Calculated properties

Task: estimate the DFT-r2SCAN result for BaCoSe2O8 (space group C2/m).
Answer: threshold energy for strong absorption (10 per micrometer) 4.046 eV, 589 nm reflectivity 9.782 %, 589 nm refractive index 1.910, extinction coefficient k at 589 nm 0.001, 193 nm refractive index 2.018 and extinction coefficient k at 193 nm 0.659

Q: What does r2SCAN+SOC give for an Al-for-Sn substitution (Al_Sn) in SnGe9 (space group I-4m2) (sublattice concentration 1/5)?
A: The electronic DOS in a window of about ±0.4 eV centered on the Fermi energy is 0.099 states/eV per atom.

Task: estimate the DFT-r2SCAN result for the (101) surface of TaAs2 (space group I4/mmm) (9.5 Å film).
Answer: specific surface energy 0.5 J m⁻²

Q: What does rMS-RPBEl give for the (10-10) face of Pd6Ge2As (space group P-62m) (thickness t = 5.9 Å)?
A: The electronic DOS in a window of about ±0.2 eV centered on the Fermi energy is 0.460 states/eV per atom.

Q: What does DFT-PBEsol give for a freestanding sheet of CdHgTe2?
A: The electron affinity χ is 4.1 eV.

Q: What does DFT-r2SCAN give for a Cu-for-Rh substitution (Cu_Rh) in MgScRhZn (space group F-43m) (sublattice concentration 1/8)?
A: The substitution energy is 0.9 eV.

Q: What does PET-OMat-S (machine-learned potential) give for MgZn2S2Te (space group Imm2)?
A: The arithmetic mean of the Voigt and Reuss shear moduli is 22.14 GPa, the Hill Young's modulus EH is 58.35 GPa, the VRH Poisson's ratio is 0.318, the isotropic aggregate VP is 4.573 km s⁻¹, the transverse sound velocity vt of the polycrystalline aggregate is 2.365 km s⁻¹ and the elastic Debye temperature θD is 272.4 K.

Task: estimate the DFT-r2SCAN result for Mg2PbF6 (space group P-31m) (remark: doubtful).
Answer: electron band mass 0.70 mₑ

Task: estimate the r2SCAN+SOC result for HgZnSeTe (space group Pmn21).
Answer: heat of formation -0.5 eV per atom

Task: estimate the r2SCAN+SOC result for Mo4MgAl19 (space group C2) (far pair) (remark: doubtful: it includes the strain energy of another functional's geometry).
Answer: E(pair) − E(isolated defects) 0.105 eV

Task: estimate the DFT-PBEsol result for the (010) surface of Li2PbGeS3Se (space group Cm) (13.8 Å film).
Answer: mean distance to the closest neighbouring atom 2.369 Å, geometric slab thickness excluding atomic radii 12.68 Å and min. internuclear distance 2.205 Å

Q: What does DFT-HSE06 give for a neutral B interstitial in Ca3AuIn3Ge2 (space group P31m) (27-atom cell, from the pure elements) (remark: doubtful: it includes the strain energy of another functional's geometry)?
A: The E_form is 3.3 eV.

Q: What does DFT-PBEsol give for the (11-20) face of Ru2PtNiAl4 (space group R-3m) (thickness t = 6.3 Å)?
A: The electronic DOS in a window of about ±0.2 eV centered on the Fermi energy is 0.554 states/eV per atom.

Task: estimate the DFT-r2SCAN result for the (11-20) face of BaHfP2 (space group R-3m) (thickness t = 3.9 Å).
Answer: specific surface energy 0.6 J m⁻²

Q: What does rev-vdW-DF2 give for an Y-for-Au substitution (Y_Au) in A15 Ta3Au (space group Pm-3n) (sublattice concentration 1/8)?
A: The electronic DOS in a window of about ±0.4 eV centered on the Fermi energy is 1.062 states/eV per atom.

Task: estimate the r2SCAN+D3(BJ)-ATM result for Cd7SSe2Te4 (space group Cm).
Answer: calculated width of the largest electronic gap close to EF 0.908 eV and calculated gap between the highest occupied and lowest unoccupied levels 0.908 eV